First-principles data

AMSET without the carriers' screening of phonons (r²SCAN's bands fitted to HSE06's, with spin-orbit coupling) predicts that tetragonal Au$_4$SiO$_4$ (P4$_2$/n, no. 86) has a POP share of the total hole scattering rate at 600 K (pure crystal) of 73 %, a ratio of the maximum p-type power factor along the best axis to the worst-axis power factor at the same carrier concentration (AMSET, 600 K) of 2.8, a maximum p-type power factor along the best axis at 600 K from AMSET of 13.3 μW/(cm K²), an AMSET electrical conductivity at 600 K for a hole concentration of 10¹⁹ cm⁻³ of 8 S/cm and a hole mobility at p = 10¹⁹ cm⁻³ and 600 K (AMSET) of 5 cm²/Vs.
HSE06 hybrid DFT gives tetragonal Ca$_3$Ga$_2$O$_6$ (I4/mmm, no. 139) a magnetic moment per atom of 0.0 Bohr magnetons per atom.
DD-RSH-CAM with spin-orbit coupling gives Li4InSbO6 (C2) a calculated E$_{gap}$ of 6.6 eV.
DD-RSH-CAM with spin-orbit coupling gives cubic Cd$_3$BeSe$_4$ (P$\bar{4}$3m, no. 215) a calculated DD-RSH-CAM minimum direct gap minus fundamental gap of 0.00 eV.
r2SCAN meta-GGA predicts that ZnMnSi2O6 (C2/c) has a B$_0$ of 95 GPa.
HSE06 hybrid DFT predicts that rhombohedral InAsF$_6$ (R$\bar{3}$, no. 148) has a calculated min. direct gap of 4.69 eV.
HSE06 hybrid DFT gives CdSb2F8 (C2/m) an electron complexity factor (HSE06) of 3.7, a HSE06 electron effective mass along the lightest direction of 0.664 m₀, a maximum eigenvalue of the electron effective mass tensor at the HSE06 level of 11.41 m₀, a min[E$_{CB2}$(k) − E$_{CB1}$(k)] for k near the CBM (HSE06) of 1.04 eV, an assured HSE06 conduction-band complexity factor of 3.7 and an assured electron DOS mass m$_{de}$ calculated with the HSE06 hybrid functional of 3.00 m₀.
r2SCAN meta-GGA predicts that tetragonal Sr$_2$LaAgF$_8$ (I4/mmm, no. 139) has a formation energy per atom of -3.8 eV/atom.
r²SCAN, from the optical spectrum predicts that tetragonal Mn$_6$Zn$_2$CN (P4/mmm, no. 123) (wavelength: 633, thickness: 10) has a plasma frequency of the conduction electrons of 3.14 eV.
HSE06, on the structure from r²SCAN+U predicts that NaCa3MgFeSi4O14 (P1) has an ion-clamped dielectric constant of 2.73.
AMSET without the carriers' screening of phonons (r²SCAN's bands fitted to HSE06's, with spin-orbit coupling) gives rhombohedral CaBi$_2$Se$_4$ (R$\bar{3}$m, no. 166) a POP share of the total hole scattering rate at 600 K (pure crystal) of 97 %, a ratio of the maximum p-type power factor along the best axis to the worst-axis power factor at the same carrier concentration (AMSET, 600 K) of 69.2, a maximum p-type power factor along the best axis at 600 K from AMSET of 3.0 μW/(cm K²), an AMSET electrical conductivity at 600 K for a hole concentration of 10¹⁹ cm⁻³ of 41 S/cm and a hole mobility at p = 10¹⁹ cm⁻³ and 600 K (AMSET) of 25 cm²/Vs.
r2SCAN meta-GGA predicts that monoclinic Cr$_3$Rh$_7$ (C2/m, no. 12) has a magnetic moment per atom of 0.0 Bohr magnetons per atom.
G0W0@r²SCAN predicts that orthorhombic Pt$_3$Cu$_4$Zn (Immm, no. 71) has a τ$_e$ at 2 eV (G₀W₀) of 10.6 fs, a mean free path for inelastic scattering of 2 eV electrons at the G0W0 level of 12.3 nm, a mean free path for inelastic scattering of 5 eV electrons at the G0W0 level of 2.6 nm, a G0W0 quasiparticle lifetime of holes 2 eV below the Fermi level of 6.5 fs and a hot-hole inelastic mean free path λ$_h$ at 2 eV from one-shot GW of 1.0 nm.
r²SCAN+rVV10 gives orthorhombic MgAlCrS$_4$ (Pnma, no. 62) (remark: the magnetic order is undecided) a max. atomic moment of 2.78 μ_B, a μ$_{0M}$ of 0.26 T and an energy advantage of parallel spin alignment over the best alternative arrangement of -1 meV per magnetic atom.
HSE06 hybrid DFT gives orthorhombic CdGaSbTe (Pmn2$_1$, no. 31) a formation energy per atom of -0.4 eV/atom.
r²SCAN+rVV10 gives monoclinic Al$_2$Te$_2$Se (Cc, no. 9) a volume per atom of 30 A^3/atom.
r²SCAN+U gives double perovskite Ba2NiMoO6 (Fm-3m) a calculated Kane energy parameter of the lowest vertical band-to-band transition of 0.00 eV, a calculated offset of the absorption edge above E$_g$ of 0.19 eV, a refractive-index anisotropy at 589 nm of 0.001 and a refractive index at a wavelength of 589 nm of 2.59.
r²SCAN+rVV10 predicts that tetragonal Sc$_2$AgSi$_2$ (P4/mbm, no. 127) has a middle principal plasma frequency normalised by the highest of 1, a flat-surface absorptance averaged over the solar spectrum of 49 %, a visible light transmittance of a film 10 nm thick of 28 %, a plasmonic quality factor −ε$_1$/ε$_2$ at 633 nm of 0.00, a reflectance at 633 nm of 47 % and a reflectance contrast between polarisations at 633 nm of 17 points.
r2SCAN meta-GGA gives orthorhombic perovskite YbVO$_3$ a modulus of elasticity in shear of 85 GPa and a Young's modulus (Y) of 223 GPa.
HSE06 hybrid DFT gives monoclinic Cu$_2$CdGeTeS$_3$ (C2, no. 5) a calculated E$_{gap}$ of 1.4 eV.
perturbation theory (r²SCAN) predicts that tetragonal BaSe$_2$S (P$\bar{4}$2$_1$m, no. 113) has an electronic contribution to the dielectric constant as entered in AMSET of 6.4.
Eliashberg theory (on r²SCAN's linear response, with PBEsol's spin-orbit correction) gives Th3Cu4Si4 (Immm) a r2SCAN λ⟨ω²⟩ with spin-orbit correction where applied of 190 meV² and an ω$_{log}$ (r2SCAN, with any SOC correction) of 15.2 meV.
r2SCAN meta-GGA gives NaCl-type calcium telluride (temperature: 300) a κ$_L$ along the highest-κ direction at 300 K (r2SCAN, BTE) of 10.03 W/m-K, a lattice contribution to the thermal conductivity at 300 K (directional average, single isotope per element, r2SCAN + BTE) of 10.43 W/m-K, a fractional four-phonon contribution to the inverse lifetime of heat-carrying phonons at 300 K from Boltzmann transport theory at the r2SCAN level of 13.2 %, a r2SCAN BTE mean free path Λ$_{50}$ at 50% thermal conductivity accumulation at 300 K of 49.1 nm, a κ$_{lat}$ along the a axis at 300 K from the phonon Boltzmann equation in r2SCAN of 10.03 W/m-K and a b-axis lattice thermal conductivity at 300 K from the Boltzmann transport equation with r2SCAN of 10.03 W/m-K.
r2SCAN meta-GGA gives tetragonal Ni$_4$Zn$_3$Ge (I4/mmm, no. 139) a magnetic moment per atom of 0.0 Bohr magnetons per atom.